Simulation summary

Calculations on a (11-20) slab of YScAu2Ga2 (thickness ~9 Å, Hg replacing the outermost Au atoms) with HISS+SOC yield an electronic density of states near the Fermi level (within about 0.2 eV) of 0.460 states/eV per atom. With DFT (LDA), we obtain for monoclinic IrCuS3 (No. 12) an electronic density of states near the Fermi level (within about 0.4 eV) of 0.483 states/eV per atom. Calculations on neutral antisite Al on the Nb sublattice in cubic NbMnFeAl (No. 216) (32-atom supercell, referenced to the pure elements) with DFT-r2SCAN (remark: doubtful) yield a defect formation enthalpy ΔHf of 0.30 eV. Calculations on Y2Se2Te (Immm) with DFT-r2SCAN yield a bulk modulus B of 43 GPa. Calculations on a neutral Al-on-Bi antisite in Hf3Zr3AlBi2 (P-62m) (27-atom cell, from the pure elements) with DFT-HSE06 (remark: doubtful: it includes the strain energy of another functional's geometry) yield a defect formation enthalpy ΔHf of 0.78 eV. Calculations on a neutral Al vacancy (12-fold site) in CaPd4Al6 (P-6m2) (33-atom cell) with DFT-HSE06 yield an electronic density of states near the Fermi level (within about 0.4 eV) of 0.318 states/eV per atom. Calculations on a two-dimensional structure of monoclinic In2Po5 (No. 12) (1L) with rVV10 yield an enthalpy of formation of 0.05 eV per atom. With PET-OMAD-S (machine-learned potential), we obtain for the (100) facet of tetragonal Y2Pd2Au (No. 127) (film thickness 7.4 Å) a specific surface energy of 1.28 J/m2.